crystal & space group & method & result \\
\hline
CsCeThTe$_6$ & No. 38 & r²SCAN+rVV10 & local magnetic moment on Ce 0.66 μB \\
CrFe5 & C2/m & r²SCAN & local magnetic moment on Cr -2.38 μB \\
Fe$_3$CoNi$_2$ & No. 65 & r²SCAN & local magnetic moment on Co 1.85 μB \\
1T-Gd$_2$CBr$_2$ & - & r²SCAN+rVV10 & local magnetic moment on Gd 6.95 μB; local magnetic moment on C -0.19 μB \\
Hf4ZrMnSb2 & I4/mcm & r²SCAN & local magnetic moment on Hf -0.15 μB; local magnetic moment on Zr 0.15 μB; local magnetic moment on Mn 2.58 μB \\
ScMgFe$_4$ & No. 216 & r²SCAN & local magnetic moment on Sc -0.56 μB; local magnetic moment on Mg -0.18 μB; local magnetic moment on Fe 2.65 μB \\
UHfSe$_4$ & No. 12 & r²SCAN+rVV10 & local magnetic moment on U 1.98 μB \\
CeFeH$_5$ & No. 71 & r²SCAN & local magnetic moment on Fe -0.38 μB \\